## BaZn(BO3)F [P-6]
r2SCAN results
calculated E_g (direct): 4.82 eV